Computed values

[a calculation of effective masses (r2SCAN on HSE06's structure, without spin-orbit coupling)] Ga2Ge2O7 (C2/m): energy of the lowest opposite-spin conduction state above the conduction band minimum = 0.00 eV, energy separation to the next conduction band at the CBM = 3.98 eV, smallest energy separation to the next band among states near the valence band maximum = 0.01 eV, hole effective mass in the lightest direction = 1.64 m₀, largest principal effective mass of holes = 4.14 m₀, splitting between the spin-up and spin-down valence band maxima = 0.00 eV
[DFT-r2SCAN] Sn4GaInK2 (Cc, #9): cell volume per atom = 31 Å3/atom
[DFT-HSE06] K7Na3Zn4Ge4S17 (P-43m): calculated direct gap Eg^dir = 3.32 eV, ρ = 2.63 g/cc, energy above the convex hull of competing phases = 24 meV atom⁻¹
[DFT-HSE06] CoTmH3 (Cmcm, #63) (remark: 4f levels left out): calculated direct gap Eg^dir = 0.96 eV
[DFT-HSE06] lead zirconium oxide (PbZrO3) (R3m, #160): calculated Eg = 4.2 eV
[DFT-r2SCAN] Nb6CdS8 (P-3, #147): cell volume per atom = 18 Å3/atom
[Boltzmann equation in PET-OMat, on a structure that the potential relaxed and DFT didn't] Fe4Sr5SO14 (P1, #1), temperature: 300: direction-averaged lattice thermal conductivity at 300 K from the phonon BTE with a machine-learning interatomic potential = 0.94 W/m-K, κph at 300 K along the most thermally conductive direction, from the BTE using a machine learning potential (MLP) = 1.06 W/m-K, lowest principal lattice thermal conductivity (LTC) at 300 K from a phonon BTE calculation with a machine learning potential (MLP) = 0.78 W/m-K, MLIP-based Boltzmann-transport lattice thermal conductivity anisotropy (highest/lowest direction) at 300 K = 1.36, mean lattice contribution to the thermal conductivity at 300 K with all elements monoisotopic (Boltzmann equation, machine-learnt potential) = 0.94 W/m-K, mean relative phonon linewidth at 300 K (BTE, machine-learning potential) = 7.53 %
[DFT-HSE06] V6ZnMg8O24 (I-4, #82): net magnetic moment μ = 0.0 μB/atom
[G₀W₀@r2SCAN (with r2SCAN's spin-orbit coupling added)] silicon ditelluride (SiTe2) (P2_1/c, #14): smallest direct bandgap in single-shot GW (G₀W₀) with spin–orbit effects = 1.80 eV, calculated energy of the minimum direct gap above Eg in G₀W₀ with SO coupling = 0.00 eV
[DFT-HSE06] InCuSeS (I2_12_12_1, #24): a-axis lattice thermal conductivity at 300 K (BTE, HSE06) = 5.77 W/m-K, lattice thermal conductivity along the b axis at 300 K from the Boltzmann transport equation with HSE06 = 5.46 W/m-K, HSE06 κph(300 K) along the crystallographic c axis from the Peierls–Boltzmann equation = 5.54 W/m-K, phonon mean free path at which the normalized cumulative κL reaches 0.5 (BTE with HSE06, T = 300 K) = 191.5 nm, HSE06-BTE average κ_lat at 300 K with no isotope scattering = 5.61 W/m-K, four-phonon contribution to the total scattering rate of heat-carrying phonons at 300 K (HSE06) = 18 %
[r2SCAN+U] WNpO6 (P4, #75): highest magnetic moment on any atom = 1.02 μB, volume magnetization μ0M = 0.00 T, energy gain of the FM state over the most stable alternative spin configuration = -13 meV per magnetic atom
[DFT-PBEsol] Sc5Si2S3 (C2/m, #12): smallest principal value of the phonon-limited resistivity tensor at 300 K = 18.64 μΩ·cm, ratio of the largest to the smallest principal resistivity = 1.21, ρph(77 K) from Ziman's resistivity formula = 1.74 μΩ·cm, temperature coefficient of the phonon-limited resistivity at 300 K = 0.409 % per K, τ_Drude(300 K) = 21.5 fs, PBEsol plasma energy = 3.37 eV
[r2SCAN, with independent particles] TaWSi4 (P4/nmm): k_film(365 nm) = 2.32, film refractive index at 365 nm = 3.99
[r2SCAN+rVV10] PtYSe (P4/nmm, #129): formation energy from the elements = -1.6 eV per atom
[r2SCAN+U] Cu8La3Ca5O16 (P4/mmm, #123): cell volume per atom = 12 Å3/atom
[DFT-r2SCAN] BeNbZrB3 (P3m1, #156): electrical resistivity at 300 K = 12 μΩ·cm